Computed values

[r²SCAN] TiSi2 (Fddd), tantalum substituting for silicon (TaSi), a < b < c: point-defect relaxation volume from a 192-site supercell calculation = 8.6 Å^3, d_min(defect–Ti) = 2.63 Å, Δr(Ta), displacement of the defect atom from the site centre = 0.17 Å, Bader charge of the Ta defect atom = 0.40 e
[rev-vdW-DF2] Ir(cyclo[CH2CHCHCHCHCH])(EtCp) adsorbed on Ir(111) (remark: this method missed its lab check): formation energy E_f with respect to solid iridium and gaseous CH4 and H2 = 10.73 eV
[r²SCAN+rVV10] amorphous Si3N4 surface with 4.3 NH2 and 4.3 NH groups per nm² after MoOF4 reacts with N-H* to form N-MoOF3* and release HF, reaction MoOF3* + H2 → MoHOF2* + HF, 1.16 nm² supercell (remark: not checked against measurements; an unconfirmed saddle; its edge-sharing tetrahedra may be unusually reactive; one patch of a glass that a learned potential made; the slab has a lower form): activation barrier from the adsorbed state = 1.49 eV, energy of the transition state with respect to the separated reactants = 1.41 eV
[HSE06 on r²SCAN geometries] amorphous In-Zn oxide (In:Zn = 1:3), Zn atom (bonded to 4 O; 3.84 Å from the defect) at an O vacancy holding one H (charge -1; as H on metal; the missing O was bonded to 4 Zn; nearest metals Zn at 1.3 Å, Zn at 1.7 Å, Zn at 1.7 Å, Zn at 2.8 Å and In at 3.3 Å) (remark: such values missed their lab check; a learned potential made the glass; it may ionize in a larger cell; metals trap two of the electrons, and in HSE06 such forms are almost never as stable as charge +1; includes a lasting rearrangement of the glass): QCC C_Q for Zn-67 = -25.0 MHz